Computed values

crystal & symmetry & case & functional & remark & electron work function [eV] & experiment \\
\hline
HfZrSe2Te2 & P2/m & sheet, 1 layer & rev-vdW-DF2 & - & 5.10 & - \\
NiCoSi4 & - & (11-20) surface slab, approximately 9 Å thick, {110} in cubic notation, with platinum replacing the outermost cobalt & r2SCAN meta-GGA & - & 4.94 & - \\
LaC2 & - & (001) surface slab, thickness: approx. 13 Å & PBE+D3(BJ) & - & 3.92 & - \\
PbCl2 & - & Te(Cl) in a sheet, dopant: Te, 12.5% & DFT (PBE) & doubtful & 6.34 & - \\
SnHfS2Se2 & P2/m & atomically thin sheet, number of layers: 2 & HSEsol & doubtful: the run may have ended in a false, metastable or unconverged electronic or spin state & 6.34 & - \\
L10 NiPd & P4/mmm & (110) surface, 5.8 Å film & DFT (PBE) & - & 4.90 & - \\
TiSi & - & (001) surface slab, ≈10 Å thick, Si → Pt substitution at the outermost Si sites & DFT (PBE) & - & 4.39 & - \\
(0001) hcp La surface & - & 12.1 Å thick layer & r2SCAN+D3(BJ) & - & 3.26 & La (α, hexagonal, P63/mmc): work function = 3.5 eV \\
(100) TiGeSi surface & Fdd2 & 6.1 Å thick layer & DFT (PBEsol) & - & 4.07 & - \\
(001) C49 ZrSi2 surface & - & 7.4 Å thick layer & DFT (PBE) & - & 4.29 & ZrSi2 (Cmcm): work function = 3.9 eV (approximate mid-value of reported values) \\
(010) GaIn2AsSb2 surface & Imm2 & 8.6 Å thick layer & DFT (PBEsol) & - & 4.55 & - \\
(010) CuNiCo surface & Imm2 & 8.8 Å thick layer & r2SCAN meta-GGA & - & 4.59 & - \\
(100) IrLaGe3 surface & I4mm & 6.7 Å thick layer & DFT (PBE) & - & 4.02 & - \\
(010) SnHfO4 surface & Cmmm & 3.4 Å thick layer & DFT (PBE) & - & 5.91 & - \\
(10-10) hcp Hf surface & - & 10.9 Å thick layer & r2SCAN meta-GGA & - & 3.89 & Hf (P63/mmc): work function = 3.9 eV (commercially pure, 0.2-3% Zr) \\
(11-20) AlTaTiC surface & P-3m1 & 7.7 Å thick layer & r2SCAN meta-GGA & - & 3.52 & - \\
(11-20) ordered Hf0.5Zr0.5 surface & P-6m2 & 9.5 Å thick layer & r2SCAN meta-GGA & - & 3.12 & - \\
(010) MnMo surface & Cmmm & 8.5 Å thick layer & DFT (PBEsol) & - & 4.72 & - \\
(0001) TaSi surface & P6_3/mmc & 19.7 Å thick layer & r2SCAN meta-GGA & - & 4.65 & - \\
(001) Cd surface & I4/mmm & 13.1 Å thick layer & r2SCAN+rVV10 & - & 3.89 & Cd (P63/mmc): work function = 4.22 eV (polycrystal or average over low-index faces) \\
(100) W4BO surface & I-4m2 & 4.4 Å thick layer & RPBE & - & 3.90 & - \\
(100) Ga2InSb3 surface & I-4m2 & 6.6 Å thick layer & DFT-LDA & doubtful & 4.70 & - \\
(11-20) B82-AlZr2 surface & - & 9.7 Å thick layer & DFT (PBE) & - & 3.66 & - \\
Ni3Bi4 & C2/m & (001) surface, 16.3 Å film & r2SCAN+rVV10 & - & 4.26 & - \\